Calculated properties

non-crystalline InGaZnO₄ formed by cooling at 3 kelvin per picosecond, O atom (of a hydroxyl; neighbours Ga at 1.84 Å (which has 4 O), Ga at 1.99 Å (3 O); H at 1.017 Å; 1.02 Å from the defect) at interstitial H (charge -1; as a hydroxyl; nearest metals Ga at 2.4 Å, Ga at 2.4 Å, Zn at 2.5 Å, In at 3.1 Å and In at 3.2 Å)
functional: r²SCAN
remark: such values missed their lab check; a learned potential made the glass; metals trap two of the electrons, and in HSE06 such forms are almost never as stable as charge +1; includes a lasting rearrangement of the glass
quadrupole coupling C_Q of ¹⁷O: 4.61 MHz
field-gradient asymmetry η: 0.74